Relaxed structures from a DFT study of a Ga vacancy near the interface of pseudomorphic Al0.5Ga0.5N on GaN(0001)

They can include metastable forms and reference structures, such as a clean host or a free molecule. Learned potentials proposed many of the starting structures, and made any amorphous part.

A periodic cell (Al40Ga119N160, net moment 3 μB), relaxed in HSE06:
319
Lattice="12.7344 0 0 0 11.0283 0 0 0 25.6158" pbc="T T T"
N 0.001 1.843 0.73
N 3.168 1.843 0.688
N 9.56 1.844 0.692
N 1.588 4.595 0.684
N 4.767 4.601 0.733
N 7.969 4.601 0.692
N 11.146 4.598 0.73
N 6.365 7.347 0.684
N 3.18 7.351 0.729
N 9.557 7.353 0.729
N 12.732 7.353 0.683
N 1.592 10.112 0.727
N 4.771 10.092 0.688
N 7.961 10.098 0.732
N 11.14 10.111 0.683
N 6.367 1.838 0.899
Ga 4.745 0.9 1.314
Ga 7.987 0.908 1.331
Ga 11.143 0.916 1.341
Ga 3.174 3.676 1.347
Ga 6.372 3.706 1.332
Ga 9.551 3.676 1.348
Ga 1.583 6.43 1.339
Ga 7.958 6.437 1.341
Ga 6.362 9.182 1.345
Ga 12.728 9.188 1.335
Ga 1.589 0.921 1.354
Ga 0.004 3.681 1.353
Ga 4.777 6.44 1.352
Ga 11.149 6.437 1.352
Ga 3.18 9.187 1.353
Ga 9.561 9.19 1.352
N 1.59 0.919 3.308
N 4.765 0.913 3.291
N 7.967 0.916 3.301
N 11.142 0.918 3.301
N 0.001 3.677 3.309
N 3.179 3.676 3.303
N 6.368 3.685 3.301
N 9.55 3.676 3.304
N 1.588 6.432 3.299
N 4.775 6.436 3.307
N 7.957 6.435 3.3
N 11.144 6.434 3.308
N 3.182 9.189 3.307
N 6.364 9.188 3.302
N 9.554 9.19 3.307
N 12.731 9.189 3.297
Ga 3.182 1.838 3.937
Ga 6.365 1.837 3.914
Ga 9.552 1.838 3.938
Ga 12.732 1.838 3.937
Ga 1.591 4.596 3.941
Ga 4.773 4.596 3.934
Ga 7.959 4.597 3.937
Ga 11.142 4.596 3.938
Ga 0 7.354 3.938
Ga 3.18 7.351 3.936
Ga 6.367 7.352 3.94
Ga 9.55 7.352 3.936
Ga 1.589 10.108 3.935
Ga 4.774 10.108 3.936
Ga 7.959 10.108 3.933
Ga 11.143 10.11 3.938
N 3.182 1.838 5.894
N 6.365 1.837 5.881
N 9.55 1.838 5.895
N 12.733 1.838 5.895
N 1.59 4.595 5.897
N 4.774 4.595 5.893
N 7.958 4.595 5.895
N 11.142 4.595 5.896
N -0.001 7.353 5.896
N 3.182 7.352 5.894
N 6.366 7.352 5.896
N 9.55 7.352 5.895
N 1.59 10.109 5.894
N 4.774 10.109 5.894
N 7.957 10.108 5.892
N 11.142 10.109 5.896
Ga 1.59 0.918 6.528
Ga 4.776 0.92 6.523
Ga 7.955 0.919 6.523
Ga 11.141 0.919 6.528
Ga 3.183 3.676 6.527
Ga 6.365 3.673 6.523
Ga 9.55 3.676 6.527
Ga 12.733 3.676 6.529
Ga 1.591 6.434 6.529
Ga 4.774 6.432 6.528
Ga 7.958 6.433 6.528
Ga 11.141 6.433 6.529
Ga -0.001 9.19 6.529
Ga 3.182 9.19 6.527
Ga 6.366 9.19 6.527
Ga 9.549 9.19 6.528
N 1.59 0.918 8.487
N 4.774 0.919 8.481
N 7.956 0.919 8.484
N 11.141 0.919 8.485
N 3.182 3.676 8.484
N 6.365 3.675 8.484
N 9.549 3.676 8.484
N 12.732 3.675 8.488
N 1.59 6.433 8.485
N 4.773 6.432 8.487
N 7.957 6.433 8.485
N 11.14 6.433 8.488
N 3.182 9.19 8.486
N 6.365 9.19 8.484
N 9.549 9.19 8.487
N 12.733 9.19 8.485
Ga 3.184 1.838 9.116
Ga 6.364 1.837 9.118
Ga 9.549 1.838 9.116
Ga 12.732 1.837 9.12
Ga 1.591 4.595 9.118
Ga 4.773 4.593 9.119
Ga 7.958 4.595 9.116
Ga 11.139 4.594 9.12
Ga -0.001 7.352 9.118
Ga 3.181 7.351 9.12
Ga 6.366 7.353 9.117
Ga 9.548 7.351 9.12
Ga 1.589 10.108 9.12
Ga 4.775 10.11 9.116
Ga 7.956 10.109 9.119
Ga 11.142 10.109 9.118
N 3.184 1.839 11.073
N 6.363 1.836 11.078
N 9.551 1.839 11.073
N 12.73 1.836 11.08
N 1.592 4.596 11.074
N 4.771 4.593 11.079
N 7.959 4.595 11.073
N 11.138 4.593 11.08
N 0 7.353 11.075
N 3.179 7.35 11.08
N 6.367 7.353 11.074
N 9.546 7.35 11.08
N 1.587 10.107 11.08
N 4.776 10.11 11.073
N 7.954 10.107 11.079
N 11.143 10.11 11.074
Ga 1.592 0.919 11.706
Ga 4.771 0.917 11.716
Ga 7.959 0.919 11.705
Ga 11.138 0.917 11.717
Ga 0 3.676 11.706
Ga 3.179 3.674 11.716
Ga 6.367 3.676 11.705
Ga 9.546 3.674 11.716
Ga 1.587 6.431 11.717
Ga 4.775 6.433 11.705
Ga 7.955 6.431 11.716
Ga 11.142 6.434 11.706
Ga 3.184 9.191 11.706
Ga 6.363 9.188 11.716
Ga 9.55 9.191 11.706
Ga 12.73 9.188 11.717
N 1.62 0.936 13.66
N 4.743 0.901 13.683
N 7.988 0.936 13.659
N 11.11 0.901 13.683
N 0.029 3.693 13.659
N 3.151 3.658 13.683
N 6.396 3.693 13.659
N 9.519 3.658 13.684
N 1.559 6.415 13.684
N 7.927 6.415 13.683
N 4.804 6.45 13.659
N 11.171 6.451 13.66
N 3.212 9.207 13.66
N 6.335 9.172 13.683
N 9.579 9.208 13.66
N 12.702 9.172 13.684
Ga 0.001 1.839 14.278
Al 3.18 1.837 14.264
Ga 6.368 1.839 14.277
Al 9.548 1.837 14.264
Al 1.589 4.594 14.264
Ga 4.776 4.596 14.277
Al 7.956 4.594 14.264
Ga 11.144 4.596 14.277
Ga 3.184 7.353 14.278
Al 6.364 7.351 14.264
Ga 9.552 7.353 14.278
Al 12.731 7.351 14.265
Ga 1.592 10.11 14.278
Al 4.772 10.108 14.264
Ga 7.96 10.11 14.278
Al 11.14 10.108 14.265
N 3.149 1.818 16.16
N 9.517 1.818 16.16
N 0.027 1.855 16.235
N 6.394 1.854 16.235
N 1.557 4.577 16.16
N 4.802 4.611 16.235
N 7.925 4.576 16.16
N 11.17 4.612 16.235
N 6.333 7.332 16.159
N 12.7 7.334 16.162
N 3.21 7.368 16.235
N 9.578 7.368 16.235
N 1.618 10.125 16.236
N 4.741 10.089 16.16
N 7.986 10.125 16.236
N 11.109 10.09 16.16
Al 1.595 0.921 16.8
Ga 4.764 0.913 16.803
Al 7.963 0.921 16.799
Ga 11.132 0.913 16.804
Al 0.003 3.679 16.8
Ga 3.172 3.671 16.802
Al 6.371 3.679 16.799
Ga 9.541 3.671 16.801
Ga 1.581 6.428 16.805
Al 4.779 6.436 16.799
Ga 7.948 6.428 16.803
Al 11.146 6.436 16.8
Al 3.186 9.193 16.8
Ga 6.356 9.183 16.802
Al 9.555 9.193 16.8
Ga 12.723 9.185 16.806
N 1.623 0.938 18.693
N 7.991 0.938 18.693
N 0.032 3.696 18.694
N 6.399 3.695 18.693
N 4.808 6.453 18.692
N 11.175 6.453 18.695
N 3.215 9.209 18.694
N 9.585 9.209 18.693
N 4.742 0.899 18.762
N 11.11 0.9 18.762
N 3.148 3.658 18.759
N 9.52 3.659 18.758
N 1.558 6.415 18.764
N 7.926 6.415 18.762
N 6.333 9.168 18.76
N 12.701 9.173 18.765
Ga 0.006 1.843 19.334
Al 3.175 1.835 19.329
Ga 6.373 1.841 19.328
Al 9.545 1.836 19.327
Al 1.584 4.592 19.332
Ga 4.779 4.6 19.327
Al 7.955 4.592 19.326
Ga 11.15 4.6 19.333
Al 6.36 7.346 19.333
Al 12.727 7.35 19.333
Ga 3.191 7.356 19.334
Ga 9.558 7.357 19.334
Ga 1.599 10.114 19.335
Al 4.768 10.103 19.329
Ga 7.965 10.11 19.328
Al 11.135 10.107 19.334
N 3.146 1.821 21.218
N 9.515 1.823 21.216
N 1.554 4.576 21.225
N 7.928 4.572 21.216
N 6.332 7.325 21.227
N 12.698 7.335 21.226
N 4.742 10.084 21.219
N 11.104 10.092 21.228
N 0.028 1.857 21.294
N 6.393 1.853 21.297
N 4.8 4.609 21.285
N 11.172 4.615 21.295
N 3.213 7.368 21.294
N 9.58 7.37 21.295
N 1.622 10.128 21.297
N 7.983 10.123 21.286
Al 7.956 0.924 21.848
Al 6.371 3.672 21.846
Al 1.597 0.924 21.864
Ga 4.773 0.917 21.854
Ga 11.127 0.918 21.864
Al 0.004 3.68 21.863
Ga 3.171 3.669 21.859
Ga 9.54 3.67 21.861
Ga 1.58 6.428 21.862
Al 4.779 6.429 21.866
Ga 7.95 6.421 21.864
Al 11.147 6.438 21.864
Al 3.19 9.193 21.865
Ga 6.355 9.18 21.86
Al 9.551 9.196 21.866
Ga 12.722 9.188 21.864
N 8.16 0.846 23.711
N 6.406 3.89 23.71
N 4.547 0.786 23.767
N 1.611 0.942 23.761
N 11.117 0.906 23.825
N 0.035 3.699 23.761
N 3.138 3.662 23.822
N 9.53 3.664 23.824
N 1.551 6.413 23.822
N 7.938 6.42 23.825
N 4.801 6.453 23.763
N 11.181 6.456 23.761
N 3.209 9.194 23.762
N 6.332 9.154 23.823
N 9.588 9.206 23.762
N 12.698 9.175 23.824
Ga 0.001 1.847 24.392
Al 3.146 1.86 24.415
Al 9.568 1.86 24.418
Al 1.58 4.598 24.399
Ga 4.757 4.592 24.405
Al 7.99 4.602 24.418
Ga 11.156 4.606 24.391
Ga 3.18 7.346 24.392
Al 6.365 7.334 24.398
Ga 9.564 7.359 24.391
Al 12.73 7.355 24.398
Ga 1.596 10.115 24.388
Al 4.774 10.061 24.414
Ga 7.949 10.093 24.404
Al 11.135 10.113 24.397

A periodic cell (Al40Ga119N160, net moment 1 μB), relaxed in HSE06:
319
Lattice="12.7344 0 0 0 11.0283 0 0 0 25.6158" pbc="T T T"
N 0.006 1.842 0.73
N 3.171 1.843 0.689
N 9.563 1.84 0.688
N 1.591 4.593 0.684
N 4.769 4.6 0.733
N 7.97 4.596 0.689
N 11.149 4.595 0.729
N 3.183 7.35 0.727
N 6.367 7.345 0.684
N 9.559 7.348 0.729
N 0 7.35 0.682
N 1.595 10.111 0.727
N 4.773 10.092 0.686
N 7.965 10.095 0.729
N 11.143 10.108 0.682
N 6.362 1.838 0.977
Ga 4.722 0.883 1.337
Ga 8.011 0.894 1.331
Ga 11.144 0.915 1.334
Ga 9.557 3.666 1.343
Ga 1.584 6.429 1.338
Ga 7.963 6.438 1.339
Ga 11.151 6.433 1.35
Ga 6.373 9.182 1.339
Ga 9.561 9.188 1.344
Ga 12.727 9.186 1.333
Ga 1.585 0.918 1.355
Ga 0.005 3.679 1.352
Ga 3.173 3.676 1.352
Ga 6.376 3.732 1.353
Ga 4.779 6.446 1.353
Ga 3.179 9.184 1.353
N 1.593 0.918 3.308
N 4.765 0.911 3.3
N 7.968 0.915 3.304
N 11.144 0.916 3.298
N 0.003 3.676 3.308
N 3.181 3.674 3.305
N 6.37 3.685 3.311
N 9.552 3.675 3.303
N 1.59 6.43 3.299
N 4.777 6.434 3.307
N 7.959 6.432 3.299
N 11.147 6.432 3.307
N 0 9.188 3.296
N 3.184 9.188 3.306
N 6.365 9.186 3.3
N 9.556 9.188 3.304
Ga 3.18 1.838 3.944
Ga 6.369 1.834 3.923
Ga 9.556 1.837 3.937
Ga 12.733 1.837 3.936
Ga 1.59 4.596 3.942
Ga 4.772 4.597 3.941
Ga 7.967 4.598 3.942
Ga 11.144 4.595 3.936
Ga 3.181 7.35 3.937
Ga 0.001 7.353 3.937
Ga 6.37 7.351 3.94
Ga 9.553 7.352 3.934
Ga 1.59 10.106 3.936
Ga 4.777 10.102 3.941
Ga 7.961 10.104 3.932
Ga 11.145 10.108 3.935
N 0 1.837 5.895
N 3.183 1.837 5.897
N 6.366 1.837 5.885
N 9.552 1.837 5.895
N 1.592 4.595 5.897
N 4.774 4.594 5.896
N 7.96 4.594 5.897
N 11.143 4.594 5.895
N 0.001 7.352 5.895
N 3.183 7.351 5.894
N 6.368 7.35 5.896
N 9.551 7.351 5.893
N 1.592 10.108 5.894
N 4.776 10.107 5.896
N 7.959 10.107 5.892
N 11.143 10.108 5.894
Ga 1.59 0.917 6.529
Ga 4.777 0.918 6.526
Ga 7.958 0.918 6.524
Ga 11.143 0.917 6.528
Ga -0.001 3.675 6.53
Ga 3.183 3.676 6.531
Ga 6.367 3.673 6.526
Ga 9.552 3.675 6.528
Ga 1.591 6.433 6.53
Ga 4.775 6.433 6.53
Ga 7.96 6.433 6.529
Ga 11.142 6.432 6.528
Ga 0 9.189 6.528
Ga 3.182 9.189 6.529
Ga 6.368 9.189 6.528
Ga 9.551 9.189 6.527
N 1.591 0.918 8.487
N 4.775 0.918 8.483
N 7.957 0.918 8.484
N 11.142 0.918 8.484
N -0.001 3.675 8.488
N 3.183 3.675 8.486
N 6.366 3.674 8.485
N 9.55 3.675 8.484
N 1.591 6.432 8.485
N 4.774 6.432 8.488
N 7.958 6.432 8.485
N 11.142 6.432 8.487
N 0 9.189 8.484
N 3.182 9.189 8.487
N 6.367 9.189 8.484
N 9.55 9.189 8.486
Ga 3.184 1.837 9.118
Ga 6.365 1.836 9.12
Ga 9.551 1.837 9.117
Ga 12.732 1.836 9.121
Ga 1.592 4.595 9.119
Ga 4.774 4.593 9.121
Ga 7.959 4.594 9.117
Ga 11.141 4.594 9.121
Ga 0 7.352 9.118
Ga 3.182 7.351 9.121
Ga 6.368 7.352 9.118
Ga 9.549 7.351 9.12
Ga 1.59 10.107 9.121
Ga 4.776 10.109 9.117
Ga 7.957 10.108 9.119
Ga 11.143 10.109 9.117
N 3.185 1.838 11.074
N 6.363 1.836 11.079
N 9.552 1.838 11.073
N 12.731 1.836 11.079
N 1.593 4.596 11.075
N 4.772 4.593 11.079
N 7.96 4.596 11.073
N 11.139 4.593 11.079
N 0.001 7.353 11.074
N 3.18 7.35 11.08
N 6.368 7.353 11.074
N 9.547 7.35 11.079
N 1.588 10.107 11.08
N 4.776 10.11 11.073
N 7.955 10.107 11.078
N 11.143 10.11 11.073
Ga 1.592 0.919 11.707
Ga 4.772 0.917 11.717
Ga 7.959 0.919 11.706
Ga 11.139 0.917 11.717
Ga 0 3.676 11.706
Ga 3.18 3.674 11.717
Ga 6.368 3.676 11.706
Ga 9.547 3.674 11.717
Ga 1.588 6.431 11.718
Ga 4.776 6.434 11.706
Ga 7.956 6.431 11.717
Ga 11.143 6.434 11.706
Ga 3.184 9.191 11.707
Ga 6.364 9.188 11.716
Ga 9.551 9.191 11.706
Ga 12.73 9.188 11.717
N 1.621 0.937 13.66
N 4.743 0.901 13.683
N 7.988 0.937 13.658
N 11.111 0.901 13.682
N 0.029 3.693 13.659
N 3.152 3.658 13.684
N 6.396 3.694 13.659
N 9.519 3.659 13.682
N 1.56 6.416 13.683
N 7.928 6.415 13.682
N 4.804 6.451 13.659
N 11.172 6.451 13.659
N 3.212 9.208 13.66
N 6.335 9.173 13.682
N 9.58 9.208 13.659
N 12.702 9.173 13.683
Ga 0 1.839 14.278
Al 3.18 1.837 14.265
Ga 6.368 1.839 14.278
Al 9.548 1.837 14.264
Al 1.588 4.595 14.265
Ga 4.777 4.596 14.278
Al 7.956 4.594 14.265
Ga 11.144 4.597 14.278
Ga 3.184 7.353 14.278
Al 6.365 7.351 14.264
Ga 9.552 7.354 14.278
Al 12.731 7.352 14.266
Ga 1.592 10.11 14.279
Al 4.773 10.108 14.265
Ga 7.96 10.11 14.278
Al 11.14 10.108 14.265
N 3.149 1.819 16.16
N 9.517 1.819 16.158
N 0.026 1.855 16.235
N 6.394 1.855 16.234
N 1.556 4.577 16.159
N 4.803 4.612 16.235
N 7.925 4.577 16.16
N 11.17 4.613 16.234
N 6.333 7.334 16.158
N 12.7 7.334 16.161
N 3.21 7.369 16.235
N 9.578 7.37 16.234
N 1.618 10.126 16.235
N 4.741 10.09 16.16
N 7.986 10.126 16.233
N 11.108 10.091 16.16
Al 1.593 0.922 16.799
Ga 4.765 0.913 16.803
Al 7.963 0.922 16.799
Ga 11.13 0.914 16.805
Al 0.003 3.679 16.8
Ga 3.171 3.671 16.8
Al 6.371 3.679 16.799
Ga 9.541 3.67 16.801
Ga 1.58 6.428 16.805
Al 4.779 6.438 16.797
Ga 7.949 6.43 16.802
Al 11.146 6.437 16.801
Al 3.186 9.193 16.799
Ga 6.358 9.185 16.803
Al 9.554 9.194 16.801
Ga 12.722 9.186 16.806
N 1.621 0.939 18.693
N 7.99 0.939 18.689
N 0.031 3.696 18.693
N 6.4 3.696 18.694
N 4.808 6.456 18.691
N 11.175 6.454 18.694
N 3.213 9.209 18.692
N 9.583 9.212 18.693
N 4.741 0.9 18.763
N 11.107 0.901 18.762
N 3.147 3.659 18.758
N 9.52 3.658 18.756
N 1.557 6.416 18.763
N 7.927 6.418 18.759
N 6.334 9.17 18.759
N 12.7 9.174 18.765
Ga 0.002 1.843 19.335
Al 3.173 1.836 19.324
Ga 6.378 1.839 19.331
Al 9.54 1.835 19.335
Al 1.582 4.592 19.33
Ga 4.778 4.602 19.32
Al 7.958 4.595 19.321
Ga 11.148 4.601 19.333
Al 6.362 7.349 19.332
Ga 3.19 7.357 19.331
Ga 9.558 7.361 19.335
Al 12.726 7.351 19.333
Ga 1.597 10.115 19.334
Al 4.769 10.101 19.326
Ga 7.965 10.117 19.34
Al 11.132 10.109 19.337
N 3.143 1.822 21.215
N 9.511 1.825 21.218
N 1.555 4.576 21.224
N 7.931 4.577 21.209
N 6.332 7.327 21.226
N 12.699 7.335 21.226
N 4.741 10.082 21.216
N 11.103 10.093 21.228
N 0.027 1.857 21.294
N 6.391 1.857 21.298
N 4.798 4.614 21.28
N 11.174 4.615 21.294
N 3.213 7.368 21.293
N 9.582 7.372 21.294
N 1.622 10.128 21.296
N 7.982 10.126 21.289
Ga 4.775 0.916 21.827
Al 6.374 3.677 21.812
Al 1.593 0.924 21.86
Al 7.96 0.926 21.927
Ga 11.118 0.919 21.872
Al 0.003 3.679 21.862
Ga 3.171 3.67 21.852
Ga 9.542 3.665 21.862
Ga 1.579 6.429 21.859
Al 4.781 6.435 21.86
Ga 7.954 6.425 21.859
Al 11.147 6.438 21.864
Al 3.189 9.193 21.86
Ga 6.362 9.184 21.863
Al 9.548 9.2 21.874
Ga 12.718 9.189 21.864
N 4.508 0.765 23.748
N 8.085 0.894 23.748
N 6.405 3.943 23.687
N 1.614 0.939 23.759
N 11.128 0.905 23.829
N 0.039 3.696 23.76
N 3.14 3.662 23.821
N 9.533 3.658 23.824
N 1.554 6.412 23.821
N 7.94 6.417 23.823
N 11.185 6.449 23.761
N 4.806 6.456 23.761
N 3.208 9.194 23.759
N 6.338 9.155 23.824
N 9.593 9.195 23.765
N 12.701 9.171 23.824
Al 9.521 1.819 24.391
Ga 12.727 1.843 24.389
Al 3.122 1.866 24.419
Al 1.577 4.599 24.398
Ga 4.738 4.611 24.409
Al 8.016 4.61 24.416
Ga 11.155 4.596 24.388
Ga 3.178 7.347 24.388
Al 6.375 7.343 24.396
Ga 9.569 7.364 24.387
Al 12.729 7.353 24.396
Al 4.779 10.038 24.412
Ga 1.592 10.111 24.387
Al 11.132 10.112 24.392
Ga 7.961 10.158 24.377

A periodic cell (Al40Ga119N160, charge -1, net moment 2 μB), relaxed in HSE06:
319
Lattice="12.7344 0 0 0 11.0283 0 0 0 25.6158" pbc="T T T"
N 3.159 1.841 0.688
N 9.555 1.849 0.693
N 12.728 1.846 0.734
N 1.584 4.594 0.688
N 4.765 4.602 0.73
N 7.972 4.611 0.692
N 11.146 4.602 0.733
N 3.174 7.346 0.736
N 6.363 7.348 0.687
N 9.559 7.36 0.734
N 12.73 7.355 0.686
N 1.587 10.113 0.729
N 4.762 10.083 0.69
N 7.957 10.1 0.733
N 11.136 10.116 0.686
N 6.367 1.836 0.971
Ga 1.587 0.924 1.342
Ga 4.723 0.889 1.288
Ga 8.002 0.899 1.342
Ga 11.143 0.92 1.338
Ga 0.004 3.683 1.348
Ga 3.178 3.672 1.326
Ga 6.372 3.729 1.315
Ga 9.544 3.688 1.34
Ga 1.582 6.427 1.333
Ga 4.772 6.435 1.338
Ga 7.956 6.441 1.331
Ga 11.149 6.44 1.349
Ga 3.176 9.183 1.343
Ga 6.349 9.182 1.334
Ga 9.559 9.192 1.349
Ga 12.728 9.191 1.329
N 1.586 0.92 3.307
N 4.763 0.913 3.286
N 7.967 0.916 3.308
N 11.138 0.92 3.302
N 3.177 3.676 3.299
N 6.368 3.687 3.3
N 9.549 3.678 3.304
N 12.733 3.679 3.31
N 1.584 6.432 3.301
N 4.773 6.437 3.306
N 7.957 6.438 3.3
N 11.142 6.436 3.31
N 3.178 9.189 3.308
N 6.362 9.189 3.301
N 9.551 9.193 3.309
N 12.727 9.19 3.298
Ga 3.181 1.839 3.924
Ga 6.359 1.839 3.906
Ga 9.552 1.842 3.936
Ga 12.732 1.839 3.931
Ga 1.591 4.596 3.932
Ga 4.771 4.596 3.922
Ga 7.957 4.6 3.93
Ga 11.141 4.597 3.932
Ga -0.001 7.355 3.933
Ga 3.179 7.351 3.927
Ga 6.364 7.352 3.931
Ga 9.548 7.353 3.931
Ga 1.587 10.11 3.927
Ga 4.77 10.11 3.926
Ga 7.954 10.106 3.931
Ga 11.141 10.111 3.934
N 3.181 1.838 5.89
N 6.364 1.838 5.879
N 9.549 1.84 5.896
N 12.731 1.839 5.894
N 1.589 4.596 5.895
N 4.772 4.595 5.889
N 7.957 4.597 5.893
N 11.14 4.596 5.895
N 3.18 7.352 5.892
N 6.365 7.352 5.894
N 9.549 7.353 5.894
N 12.732 7.354 5.895
N 1.588 10.11 5.892
N 4.772 10.109 5.891
N 7.956 10.109 5.893
N 11.14 10.111 5.895
Ga 1.59 0.919 6.521
Ga 4.774 0.92 6.515
Ga 7.953 0.921 6.518
Ga 11.14 0.92 6.524
Ga 3.182 3.676 6.519
Ga 6.364 3.675 6.516
Ga 9.548 3.678 6.523
Ga 12.732 3.677 6.524
Ga 1.59 6.434 6.523
Ga 4.772 6.432 6.52
Ga 7.956 6.434 6.522
Ga 11.14 6.435 6.524
Ga 3.18 9.19 6.52
Ga 6.363 9.191 6.521
Ga 9.548 9.191 6.524
Ga 12.732 9.191 6.524
N 1.589 0.919 8.483
N 4.774 0.919 8.477
N 7.955 0.919 8.481
N 11.14 0.919 8.483
N 3.181 3.676 8.48
N 6.364 3.675 8.48
N 9.549 3.676 8.482
N 12.732 3.676 8.486
N 1.589 6.433 8.482
N 4.772 6.433 8.483
N 7.957 6.434 8.482
N 11.14 6.433 8.486
N 3.181 9.19 8.483
N 6.365 9.191 8.481
N 9.548 9.191 8.485
N 12.732 9.191 8.483
Ga 3.183 1.839 9.111
Ga 6.363 1.838 9.114
Ga 9.549 1.839 9.113
Ga 12.731 1.837 9.117
Ga 1.591 4.596 9.113
Ga 4.772 4.594 9.114
Ga 7.957 4.595 9.112
Ga 11.139 4.595 9.117
Ga -0.001 7.353 9.115
Ga 3.18 7.352 9.115
Ga 6.365 7.353 9.113
Ga 9.547 7.352 9.117
Ga 1.589 10.109 9.116
Ga 4.774 10.111 9.111
Ga 7.955 10.109 9.115
Ga 11.141 10.11 9.115
N 3.184 1.839 11.069
N 6.363 1.836 11.074
N 9.551 1.839 11.07
N 12.73 1.836 11.076
N 1.592 4.596 11.07
N 4.771 4.593 11.074
N 7.959 4.596 11.069
N 11.138 4.594 11.077
N 0 7.353 11.071
N 3.179 7.351 11.075
N 6.367 7.353 11.069
N 9.546 7.351 11.077
N 1.587 10.107 11.076
N 4.776 10.11 11.069
N 7.954 10.108 11.075
N 11.143 10.11 11.072
Ga 1.592 0.92 11.704
Ga 4.771 0.917 11.714
Ga 7.958 0.92 11.704
Ga 11.138 0.918 11.716
Ga 0 3.677 11.704
Ga 3.18 3.674 11.714
Ga 6.367 3.676 11.703
Ga 9.546 3.674 11.715
Ga 1.588 6.431 11.715
Ga 4.775 6.434 11.703
Ga 7.954 6.431 11.714
Ga 11.143 6.434 11.705
Ga 3.184 9.191 11.704
Ga 6.363 9.189 11.714
Ga 9.55 9.191 11.705
Ga 12.73 9.189 11.716
N 1.621 0.936 13.656
N 4.744 0.901 13.678
N 7.988 0.936 13.655
N 11.111 0.901 13.681
N 0.03 3.693 13.656
N 3.152 3.658 13.678
N 6.396 3.693 13.654
N 9.519 3.658 13.68
N 1.56 6.415 13.68
N 7.927 6.415 13.679
N 4.804 6.45 13.655
N 11.172 6.451 13.657
N 3.213 9.207 13.655
N 6.336 9.172 13.679
N 9.58 9.208 13.657
N 12.703 9.172 13.681
Ga 0.002 1.839 14.28
Al 3.182 1.837 14.265
Ga 6.368 1.839 14.279
Al 9.548 1.836 14.266
Al 1.59 4.594 14.266
Ga 4.777 4.596 14.279
Al 7.956 4.594 14.265
Ga 11.145 4.596 14.279
Ga 3.185 7.353 14.28
Al 6.364 7.351 14.265
Ga 9.552 7.353 14.28
Al 12.732 7.351 14.267
Ga 1.594 10.11 14.28
Al 4.773 10.108 14.265
Ga 7.96 10.11 14.281
Al 11.14 10.108 14.266
N 3.151 1.818 16.156
N 9.517 1.818 16.158
N 0.029 1.854 16.233
N 6.395 1.853 16.23
N 1.559 4.576 16.157
N 4.803 4.611 16.23
N 7.925 4.576 16.156
N 11.172 4.612 16.232
N 6.334 7.332 16.156
N 12.702 7.333 16.16
N 3.212 7.368 16.233
N 9.579 7.368 16.233
N 1.62 10.125 16.233
N 4.742 10.089 16.156
N 7.987 10.125 16.234
N 11.11 10.089 16.158
Al 1.599 0.922 16.805
Ga 4.766 0.913 16.811
Al 7.961 0.922 16.806
Ga 11.134 0.913 16.808
Al 0.006 3.679 16.804
Ga 3.175 3.669 16.81
Al 6.371 3.677 16.804
Ga 9.541 3.671 16.806
Ga 1.583 6.427 16.811
Al 4.78 6.434 16.805
Ga 7.948 6.427 16.809
Al 11.148 6.436 16.805
Al 3.189 9.193 16.806
Ga 6.355 9.182 16.809
Al 9.556 9.192 16.804
Ga 12.726 9.185 16.811
N 1.627 0.938 18.694
N 7.991 0.939 18.695
N 0.035 3.696 18.693
N 6.401 3.693 18.689
N 4.81 6.45 18.692
N 11.177 6.453 18.695
N 3.217 9.209 18.694
N 9.586 9.208 18.693
N 4.743 0.899 18.758
N 11.113 0.9 18.761
N 3.151 3.656 18.759
N 9.521 3.659 18.756
N 1.56 6.414 18.763
N 7.927 6.414 18.761
N 6.333 9.167 18.76
N 12.703 9.172 18.765
Ga 0.012 1.843 19.341
Al 3.182 1.833 19.348
Al 9.546 1.837 19.329
Al 1.589 4.589 19.34
Ga 4.786 4.595 19.349
Al 7.95 4.588 19.34
Ga 11.151 4.599 19.34
Al 6.359 7.344 19.343
Al 12.73 7.349 19.34
Ga 3.196 7.356 19.345
Ga 9.557 7.355 19.343
Ga 1.604 10.115 19.345
Al 4.769 10.108 19.348
Ga 7.963 10.11 19.333
Al 11.136 10.106 19.339
Ga 6.366 1.845 19.357
N 3.149 1.819 21.224
N 9.52 1.824 21.214
N 1.556 4.575 21.227
N 7.934 4.572 21.216
N 6.333 7.322 21.23
N 12.7 7.336 21.228
N 4.742 10.081 21.224
N 11.106 10.093 21.229
N 0.03 1.858 21.296
N 6.395 1.854 21.302
N 4.802 4.606 21.289
N 11.176 4.616 21.296
N 3.214 7.365 21.296
N 9.582 7.372 21.297
N 1.623 10.128 21.301
N 7.985 10.12 21.285
Al 7.951 0.928 21.825
Al 1.608 0.928 21.878
Ga 11.13 0.921 21.866
Al 0.008 3.682 21.869
Ga 3.18 3.662 21.875
Al 6.378 3.672 21.935
Ga 9.536 3.676 21.867
Ga 1.585 6.425 21.87
Al 4.781 6.42 21.883
Ga 7.946 6.414 21.881
Al 11.148 6.44 21.868
Al 3.196 9.193 21.88
Ga 6.346 9.179 21.868
Al 9.551 9.196 21.868
Ga 12.726 9.189 21.872
Ga 4.775 0.916 21.961
N 8.209 0.82 23.693
N 6.429 3.846 23.742
N 4.596 0.799 23.821
N 1.59 0.947 23.769
N 11.111 0.911 23.827
N 0.032 3.703 23.765
N 3.142 3.654 23.829
N 9.531 3.676 23.828
N 1.544 6.404 23.828
N 7.951 6.447 23.835
N 4.79 6.459 23.772
N 11.182 6.463 23.763
N 3.191 9.169 23.77
N 6.322 9.155 23.827
N 9.588 9.217 23.764
N 12.693 9.175 23.829
Al 3.2 1.816 24.385
Ga 0.006 1.85 24.39
Al 9.583 1.883 24.418
Al 1.595 4.587 24.397
Ga 4.82 4.554 24.371
Al 7.936 4.599 24.391
Ga 11.153 4.612 24.389
Ga 3.18 7.338 24.39
Al 6.354 7.333 24.392
Ga 9.563 7.364 24.39
Al 12.733 7.355 24.397
Ga 1.605 10.121 24.381
Al 4.747 10.115 24.387
Ga 7.933 10.071 24.402
Al 11.135 10.118 24.397
